DFT results

compound	system	theory	mean κ_lat at T = 150 K obtained by solving the phonon Boltzmann equation with r2SCAN force constants [W/(m·K)]	smallest principal value of the lattice thermal conductivity tensor at 150 K from the Boltzmann transport equation with r²SCAN [W/(m·K)]	ratio of κL in the most conductive direction to that in the least conductive at 150 K (Boltzmann transport, r²SCAN)	mean relative phonon linewidth at 150 K (BTE, r2SCAN) [%]	fraction of the phonon thermal conductivity carried by interband tunneling at 150 K (r2SCAN BTE) [%]
cubic BAs	temperature: 150	Boltzmann equation in r2SCAN+rVV10	3418.13	3418.13	1.00	0.01	0.05